According to ωB97M-V//r²SCAN+rVV10, the reaction O-H* + O-SiPh(OMe)2* → (O)2SiPh(OMe)* + MeOH (later ligand exchange; following O-H* + SiPh(OMe)3 → O-SiPh(OMe)2* + MeOH; the grafted Si is bonded to one O of the surface) on amorphous SiO₂ with 4.1×10¹⁴ OH/cm² (slab model with a 1.45 nm² lateral cell) (remark: r2SCAN+rVV10 missed its lab check on barriers; a lower path may exist; may be largely strain; one patch of a glass that a learned potential made) has an E_act of 1.88 eV and an activation energy of the reverse reaction starting from the adsorbed products of 0.88 eV.
According to r²SCAN+rVV10, the reaction Si4H10(g) → Si2H5* + Si2H5* (dissociative adsorption) at the two atoms of one dimer (bare Si and bare Si) on otherwise H-covered Si(001)-2×1 (2.36 nm² cell) (remark: this method missed its lab check on barriers; a lower path may exist) has a surface reaction barrier from the adsorbed reactant, E_act of 0.88 eV, an ETS − E(separated reactants) of 0.13 eV, a reverse barrier of 2.96 eV and an overall energy barrier (largest rise from any state to a later one) of 0.88 eV.
At the rev-vdW-DF2//r²SCAN+rVV10 level, the reaction I* + H* → HI(g) (recombinative desorption) at two top atoms that surface each other across a trough (Si-I and Ge-H) on otherwise H-covered Si(110) (1.25 nm² cell) (remark: r2SCAN+rVV10 missed its lab check on barriers; no saddle was found) shows an E_act of 2.79 eV.
At the optB88-vdW//r²SCAN+rVV10 level, the reaction SiMe2Cl2 → C2H5Cl2Si* + H* (by C-H scission; SiMe2Cl2 = dichlorodimethylsilane) on bare ruthenium(0001) (1.01 nm² of surface per supercell) (remark: r2SCAN+rVV10 missed its lab check on barriers) shows an ETS − EIS, with the adsorbed state as initial state (IS) of 0.64 eV and an energy of the transition state with respect to the separated reactants of -0.09 eV.